Calculated properties

DFT-r2SCAN run on Ti₄CuGa₅ in P4/m, tetragonal, (110) slab, 17.5 Å film finished: density of electronic states g(E) within roughly 0.2 eV on either side of the Fermi level = 0.654 states/eV per atom
DFT-r2SCAN run on Hf₆CuGa₂ in P6̄2m, hexagonal, silicon-on-gallium substitution, 1 in 6 (remark: doubtful) finished: substitution energy E_sub = -0.59 eV
DFT-PBEsol run on Mn3Co7 in P4/mmm (remark: not the ground state; doubtful) finished: minimum optical phonon frequency ω_min at the Γ point (imaginary modes negative) = 86.34 cm-1
v2-sregTM run on IrCoNiAl3 in Amm2, (010) surface, 8.2 Å film finished: net magnetization = 0.13 μB per atom
sX-LDA run on BaSr₃La₄N₄Se₄ in P1, triclinic finished: computed E_g = 1.88 eV
DFT-PBEsol run on ilmenite-type ZnTiO₃, carbon-on-oxygen substitution, 1 in 24 finished: total magnetic moment per cell = 2 Bohr magnetons, largest single-site spin moment (m_max) = 0.894 Bohr magnetons
DFT (LDA) run on ZnSnSbBi in R3m, rhombohedral, (112̄0) slab, 4.5 Å film finished: computed minimum direct band gap = 0.749 eV
DFT (LDA) run on Sc₂TaNbGe₂ in P4̄m2, tetragonal, (001) slab, 14.7 Å film (remark: doubtful: it includes the strain energy of another functional's geometry) finished: surface formation energy = 1.21 J m-2
DFT-r2SCAN run on Nb3WMo2, (001) film, about 14 Å thick ({110} on the underlying cubic axes), with Si for the outermost Mo finished: computed E_g = 0.00 eV
r2SCAN+SOC run on Ru₂NiCu in P4/mmm, tetragonal, neutral antisite copper on the ruthenium sublattice, 36-atom cell finished: density of electronic states g(E) within roughly 0.4 eV on either side of the Fermi level = 1.142 states/eV per atom
DFT-r2SCAN run on Ag₂HgSnSSe₃ in Cm, monoclinic, gallium-on-mercury substitution, 1 in 4 finished: substitution energy E_sub = -0.50 eV
HSE03 run on BaCdO₂ in Pnma, orthorhombic, (001) slab, 6.0 Å film finished: computed E_g = 2.81 eV
DFT (LDA) run on Al₃AsSb₂ in P6₃mc, hexagonal finished: polycrystalline shear wave velocity = 2.758 km/s, θ_D from elastic constants = 307.4 K
DFT-r2SCAN run on ScRu4Sn3 in I4/mmm (remark: doubtful) finished: density of electronic states g(E) within roughly 0.4 eV on either side of the Fermi level = 0.257 states/eV per atom
DFT-HSE06 run on Mg₂Ga₂AlVS₆Se₂ in Cm, monoclinic finished: optical absorption threshold at 10 per micron = 4.159 eV, optical reflectance for 589 nm light = 16.40 %, real part of the complex refractive index at 589 nm = 2.361, absorption index k at 589 nm = 0.001, real part of the complex refractive index at 193 nm = 2.596, absorption index k at 193 nm = 1.013
LAK run on Sn2BO3Br in P321 finished: hole conductivity effective mass (directional harmonic mean) = 1.154 m_e